Calculated properties

Task: estimate the HSE06+D3 result for triclinic CuIn₂SbF₁₄ in P1̄, triclinic.
Answer: maximum local moment m_max 1.28 μ_B, saturation magnetization 0.00 T and energy of the lowest non-ferromagnetic order relative to the ferromagnetic state -135 meV per magnetic atom

Q: What does r2SCAN+rVV10 give for triclinic AgNb₂F₁₂ in P1̄, triclinic?
A: The maximum local moment m_max is 0.62 μ_B, the saturation magnetization is 0.00 T and the energy of the lowest non-ferromagnetic order relative to the ferromagnetic state is -1 meV per magnetic atom.

Q: What does DFT-PBEsol give for rhombohedral Ce₆SiO₁₂ in R3̄, rhombohedral?
A: The maximum local moment m_max is 0.58 μ_B, the saturation magnetization is 0.18 T, the unsigned degree of spin polarisation at E_F is 100 % and the energy of the lowest non-ferromagnetic order relative to the ferromagnetic state is 10 meV per magnetic atom.

Q: What does DFT-r2SCAN give for tetragonal Ni₈Ir in I4/mmm, tetragonal?
A: The maximum local moment m_max is 0.90 μ_B, the saturation magnetization is 0.85 T, the unsigned degree of spin polarisation at E_F is 69 % and the energy of the lowest non-ferromagnetic order relative to the ferromagnetic state is 80 meV per magnetic atom.

Task: estimate the DFT-r2SCAN result for tetragonal Ta₄Co₃Au₂ in I4/mmm, tetragonal (remark: the magnetic order is undecided).
Answer: maximum local moment m_max 1.67 μ_B, saturation magnetization 0.48 T, unsigned degree of spin polarisation at E_F 1 % and energy of the lowest non-ferromagnetic order relative to the ferromagnetic state 0.0 meV per magnetic atom

Task: estimate the r2SCAN+rVV10 result for monoclinic Pb₇TcS₂₄ in Cm, monoclinic (remark: the magnetic order is undecided).
Answer: maximum local moment m_max 1.85 μ_B, saturation magnetization 0.04 T and energy of the lowest non-ferromagnetic order relative to the ferromagnetic state -4 meV per magnetic atom

Q: What does r2SCAN+rVV10 give for triclinic CdIn₃₀TcSe₄₀S₈ in P1, triclinic?
A: The maximum local moment m_max is 2.01 μ_B, the saturation magnetization is 0.00 T and the energy of the lowest non-ferromagnetic order relative to the ferromagnetic state is -1 meV per magnetic atom.

Task: estimate the DFT-HSE06 result for NiHfW3O12 in R-3 (remark: the magnetic order is undecided).
Answer: maximum local moment m_max 1.75 μ_B, saturation magnetization 0.07 T and energy of the lowest non-ferromagnetic order relative to the ferromagnetic state 0.0 meV per magnetic atom

Task: estimate the HSE06+D3 result for tetragonal (NH₄)₈IrO₄(IO₄)₇ in P4̄, tetragonal (remark: the magnetic order is undecided).
Answer: maximum local moment m_max 0.59 μ_B and saturation magnetization 0.03 T

Q: What does r2SCAN+U give for AlTi15O32 in Amm2 (remark: the magnetic order is undecided)?
A: The maximum local moment m_max is 0.16 μ_B, the saturation magnetization is 0.02 T and the energy of the lowest non-ferromagnetic order relative to the ferromagnetic state is 0.0 meV per magnetic atom.

Q: What does DFT-r2SCAN give for Ag7MnTiV7O8F32 in P1 (remark: the magnetic order is undecided)?
A: The maximum local moment m_max is 4.09 μ_B, the saturation magnetization is 0.08 T and the energy of the lowest non-ferromagnetic order relative to the ferromagnetic state is 0.0 meV per magnetic atom.

Q: What does r2SCAN+rVV10 give for rhombohedral Ba₆O in R3̄, rhombohedral?
A: The maximum local moment m_max is 0.03 μ_B, the saturation magnetization is 0.03 T and the unsigned degree of spin polarisation at E_F is 30 %.

Q: What does DFT-r2SCAN give for orthorhombic La₃IrO₇ in Cmcm, orthorhombic?
A: The maximum local moment m_max is 0.82 μ_B, the saturation magnetization is 0.00 T and the energy of the lowest non-ferromagnetic order relative to the ferromagnetic state is -20 meV per magnetic atom.

Q: What does DFT-r2SCAN give for tetragonal Zr₁₂Co₁₅Al₃₂ in P4/mmm, tetragonal?
A: The maximum local moment m_max is 1.12 μ_B, the saturation magnetization is 0.12 T and the unsigned degree of spin polarisation at E_F is 34 %.

Task: estimate the DFT-r2SCAN result for orthorhombic Fe₂Ga in Pnma, orthorhombic.
Answer: maximum local moment m_max 2.66 μ_B, saturation magnetization 1.56 T, unsigned degree of spin polarisation at E_F 14 % and energy of the lowest non-ferromagnetic order relative to the ferromagnetic state 113 meV per magnetic atom

Q: What does r2SCAN+U give for orthorhombic Ba₄Sr₂Mg₂MnZrMo₂O₁₈ in Immm, orthorhombic?
A: The maximum local moment m_max is 2.62 μ_B, the saturation magnetization is 0.00 T and the energy of the lowest non-ferromagnetic order relative to the ferromagnetic state is -3 meV per magnetic atom.

Q: What does DFT-r2SCAN give for Th2MnIr2 in Immm?
A: The maximum local moment m_max is 3.73 μ_B, the saturation magnetization is 0.00 T, the unsigned degree of spin polarisation at E_F is 0.00 % and the energy of the lowest non-ferromagnetic order relative to the ferromagnetic state is -117 meV per magnetic atom.

Task: estimate the DFT-r2SCAN result for monoclinic Nb₁₀O₂₃ in C2/m, monoclinic.
Answer: maximum local moment m_max 0.09 μ_B, saturation magnetization 0.02 T and unsigned degree of spin polarisation at E_F 4 %

Q: What does DFT-r2SCAN give for monoclinic GdHfTaO₆ in P2₁/c, monoclinic?
A: The maximum local moment m_max is 6.85 μ_B, the saturation magnetization is 0.00 T and the energy of the lowest non-ferromagnetic order relative to the ferromagnetic state is -1 meV per magnetic atom.

Q: What does DFT-HSE06 give for monoclinic NaGdZn₆Ni₁₂O₃₂ in Cm, monoclinic (remark: the magnetic order is undecided)?
A: The maximum local moment m_max is 6.81 μ_B and the saturation magnetization is 0.16 T.

Task: estimate the DFT-HSE06 result for Cu7HfMo3O16(CO4) in P1.
Answer: maximum local moment m_max 0.75 μ_B, saturation magnetization 0.13 T and energy of the lowest non-ferromagnetic order relative to the ferromagnetic state -10 meV per magnetic atom

Task: estimate the r2SCAN+U+rVV10 result for orthorhombic BaCu₃O₄ in Cmmm, orthorhombic.
Answer: maximum local moment m_max 0.62 μ_B and saturation magnetization 0.00 T

Q: What does DFT-r2SCAN give for trigonal Gd₂UO₆ in P3̄m1, trigonal?
A: The maximum local moment m_max is 6.86 μ_B, the saturation magnetization is 0.00 T and the energy of the lowest non-ferromagnetic order relative to the ferromagnetic state is -3 meV per magnetic atom.

Q: What does DFT-r2SCAN give for La2Co2Si2I in I4/mmm?
A: The maximum local moment m_max is 0.83 μ_B, the saturation magnetization is 0.00 T, the unsigned degree of spin polarisation at E_F is 0.00 % and the energy of the lowest non-ferromagnetic order relative to the ferromagnetic state is -19 meV per magnetic atom.